Computed values

Calculations on tetragonal SrCaFe₃RuSi₄ (space group P4/nmm, #129) with PBEsol yield a bulk modulus of 97 GPa. Calculations on cubic V-Fe-Co compound V₂FeCo (space group Fm3̄m, #225) with r2SCAN+rVV10 yield a formation energy of -0.05 eV/atom.